First-principles data

DFT-r2SCAN run on InPd2O4 in I41/a finished: real relative permittivity (n² − k²) at 633 nm = 5.7, imaginary relative permittivity (2nk) at 633 nm = 3.0
r²SCAN+U run on Ni2MnIrO8 in Cmmm finished: real relative permittivity (n² − k²) at 633 nm = 2.0, imaginary relative permittivity (2nk) at 633 nm = 9.5
DFT-r2SCAN run on ZnPdMgSc in F-43m finished: real relative permittivity (n² − k²) at 633 nm = -5.2, imaginary relative permittivity (2nk) at 633 nm = 5.3
DFT-r2SCAN run on half-Heusler NiMgSb in F-43m finished: real relative permittivity (n² − k²) at 633 nm = -2.1, imaginary relative permittivity (2nk) at 633 nm = 5.3